Computed values

At the r2SCAN meta-GGA level, a NiNb2As(010) slab in P2_1/m, monoclinic (thickness t = 5.4 Å) shows a DOS near EF (about ±0.2 eV) of 0.746 states/eV per atom.